First-principles data

Crystal, Space group, experiment, Functional, Result
SnPuCl5, P2_1/m, -, r2SCAN+rVV10 shifted to the HSE06 gap, zero-frequency electronic refractive index 1.93; ion-clamped dielectric constant 3.72; optical constant n at 589 nm 1.97; Δn (long-wavelength limit) 0.077; birefringence at 589 nm 0.089; Abbe value 28
HfSe4Br2Cl4, P-1, -, r2SCAN+rVV10 shifted to the HSE06 gap, zero-frequency electronic refractive index 2.48; ion-clamped dielectric constant 6.14; optical constant n at 589 nm 4.15; Δn (long-wavelength limit) 0.770; birefringence at 589 nm 3.377; lowest photon energy with direct absorption coefficient α_dir ≥ 1 μm⁻¹ 2.00 eV
Nb2K4Si8O23, P-1, -, r2SCAN shifted to the HSE06 gap, zero-frequency electronic refractive index 1.62; ion-clamped dielectric constant 2.63; optical constant n at 589 nm 1.64; Δn (long-wavelength limit) 0.045; birefringence at 589 nm 0.048; Abbe value 50
silica, Ama2, SiO2 (amorphous): electronic permittivity = 2.25; SiO2 (phase not stated): size of the birefringence = 0.009; SiO2 (tridymite): refractive index = 1.47 (average), r2SCAN shifted to the HSE06 gap, zero-frequency electronic refractive index 1.45; ion-clamped dielectric constant 2.09; optical constant n at 589 nm 1.45; Δn (long-wavelength limit) 0.003; birefringence at 589 nm 0.003; Abbe value 90
Na2PaUS6, P21/c, -, r2SCAN shifted to the HSE06 gap, zero-frequency electronic refractive index 2.60; ion-clamped dielectric constant 6.74; optical constant n at 589 nm 2.96; Δn (long-wavelength limit) 0.048; birefringence at 589 nm 0.081; lowest photon energy with direct absorption coefficient α_dir ≥ 1 μm⁻¹ 2.53 eV
KLi2AgBr4, I-42m, -, r2SCAN+rVV10 shifted to the HSE06 gap, zero-frequency electronic refractive index 1.68; ion-clamped dielectric constant 2.83; optical constant n at 589 nm 1.71; Δn (long-wavelength limit) 0.028; birefringence at 589 nm 0.032; Abbe value 32
Mn2CuO6, P-31m, -, r2SCAN+U+rVV10 shifted to the HSE06 gap, zero-frequency electronic refractive index 3.00; ion-clamped dielectric constant 9.03; optical constant n at 589 nm 3.46; Δn (long-wavelength limit) 0.782; birefringence at 589 nm 1.433; lowest photon energy with direct absorption coefficient α_dir ≥ 1 μm⁻¹ 1.41 eV
Ge4Te3Se, P2/c, -, r2SCAN+rVV10 shifted to the HSE06 gap, zero-frequency electronic refractive index 6.56; ion-clamped dielectric constant 43.1; optical constant n at 589 nm 4.45; Δn (long-wavelength limit) 1.752; birefringence at 589 nm 1.579; lowest photon energy with direct absorption coefficient α_dir ≥ 1 μm⁻¹ 0.72 eV
BiFrSe2, R-3m, -, r2SCAN+rVV10 shifted to the HSE06 gap, zero-frequency electronic refractive index 2.96; ion-clamped dielectric constant 8.77; optical constant n at 589 nm 3.56; Δn (long-wavelength limit) 0.241; birefringence at 589 nm 0.511; lowest photon energy with direct absorption coefficient α_dir ≥ 1 μm⁻¹ 2.19 eV
MnCa4O5, I4/m, -, r2SCAN+U shifted to the HSE06 gap, zero-frequency electronic refractive index 1.87; ion-clamped dielectric constant 3.50; optical constant n at 589 nm 1.90; Δn (long-wavelength limit) 0.007; birefringence at 589 nm 0.008; Abbe value 39
Sr2SeCl2, R-3m, -, r2SCAN+rVV10 shifted to the HSE06 gap, zero-frequency electronic refractive index 1.86; ion-clamped dielectric constant 3.45; optical constant n at 589 nm 1.91; Δn (long-wavelength limit) 0.043; birefringence at 589 nm 0.051; Abbe value 24
RuSbAs, Pmn21, -, r2SCAN shifted to the HSE06 gap, zero-frequency electronic refractive index 4.35; ion-clamped dielectric constant 18.9; optical constant n at 589 nm 4.76; Δn (long-wavelength limit) 0.702; birefringence at 589 nm 0.623; lowest photon energy with direct absorption coefficient α_dir ≥ 1 μm⁻¹ 1.20 eV
InY3Se6, Cmc2_1, -, r2SCAN+rVV10 shifted to the HSE06 gap, zero-frequency electronic refractive index 2.64; ion-clamped dielectric constant 6.96; optical constant n at 589 nm 2.87; Δn (long-wavelength limit) 0.101; birefringence at 589 nm 0.123; lowest photon energy with direct absorption coefficient α_dir ≥ 1 μm⁻¹ 2.65 eV
ZrTe2Br2, C2/m, -, r2SCAN+rVV10 shifted to the HSE06 gap, zero-frequency electronic refractive index 2.93; ion-clamped dielectric constant 8.61; optical constant n at 589 nm 4.07; Δn (long-wavelength limit) 0.668; birefringence at 589 nm 2.404; lowest photon energy with direct absorption coefficient α_dir ≥ 1 μm⁻¹ 1.47 eV
ThBa2P2N6, R-3m, -, r2SCAN shifted to the HSE06 gap, zero-frequency electronic refractive index 2.22; ion-clamped dielectric constant 4.92; optical constant n at 589 nm 2.30; Δn (long-wavelength limit) 0.251; birefringence at 589 nm 0.294; Abbe value 21
C22H18N4O2, P-1, -, r2SCAN+rVV10 shifted to the HSE06 gap, zero-frequency electronic refractive index 1.88; ion-clamped dielectric constant 3.53; optical constant n at 589 nm 1.99; Δn (long-wavelength limit) 0.391; birefringence at 589 nm 0.525; lowest photon energy with direct absorption coefficient α_dir ≥ 1 μm⁻¹ 2.46 eV
barium triselenide, P2_12_12, -, r2SCAN+rVV10 shifted to the HSE06 gap, zero-frequency electronic refractive index 2.96; ion-clamped dielectric constant 8.77; optical constant n at 589 nm 2.96; Δn (long-wavelength limit) 1.151; birefringence at 589 nm 1.195; lowest photon energy with direct absorption coefficient α_dir ≥ 1 μm⁻¹ 1.35 eV
Si2C2H3Cl5, P-1, -, r2SCAN+rVV10 shifted to the HSE06 gap, zero-frequency electronic refractive index 1.71; ion-clamped dielectric constant 2.91; optical constant n at 589 nm 1.73; Δn (long-wavelength limit) 0.079; birefringence at 589 nm 0.083; Abbe value 50
RhZnCuF6, P4_2nm, -, r2SCAN shifted to the HSE06 gap, zero-frequency electronic refractive index 2.54; ion-clamped dielectric constant 6.46; optical constant n at 589 nm 0.45; Δn (long-wavelength limit) 0.211; birefringence at 589 nm 0.569; lowest photon energy with direct absorption coefficient α_dir ≥ 1 μm⁻¹ 1.36 eV
AuK2P, Cmcm, -, r2SCAN+rVV10 shifted to the HSE06 gap, zero-frequency electronic refractive index 2.61; ion-clamped dielectric constant 6.83; optical constant n at 589 nm 3.29; Δn (long-wavelength limit) 0.641; birefringence at 589 nm 1.217; lowest photon energy with direct absorption coefficient α_dir ≥ 1 μm⁻¹ 2.04 eV
LuNaFr2I6, Fm-3m, -, r2SCAN+rVV10 shifted to the HSE06 gap, zero-frequency electronic refractive index 1.92; ion-clamped dielectric constant 3.68; optical constant n at 589 nm 1.98; Abbe value 22; lowest photon energy with direct absorption coefficient α_dir ≥ 1 μm⁻¹ 4.62 eV; calculated absorption edge offset above Eg 0.19 eV
MgCr2S4, Fd-3m, -, r2SCAN shifted to the HSE06 gap, zero-frequency electronic refractive index 2.55; ion-clamped dielectric constant 6.51; optical constant n at 589 nm 2.74; lowest photon energy with direct absorption coefficient α_dir ≥ 1 μm⁻¹ 2.89 eV; calculated absorption edge offset above Eg 0.49 eV; lowest photon energy with direct absorption coefficient α_dir ≥ 10 μm⁻¹ 3.24 eV
RbCaCoBr5, C2/c, -, r2SCAN+U+rVV10 shifted to the HSE06 gap, zero-frequency electronic refractive index 1.72; ion-clamped dielectric constant 2.97; optical constant n at 589 nm 1.76; Δn (long-wavelength limit) 0.025; birefringence at 589 nm 0.028; Abbe value 32
TiSc2O5, Pnma, -, r2SCAN shifted to the HSE06 gap, zero-frequency electronic refractive index 2.13; ion-clamped dielectric constant 4.52; optical constant n at 589 nm 2.18; Δn (long-wavelength limit) 0.108; birefringence at 589 nm 0.119; Abbe value 30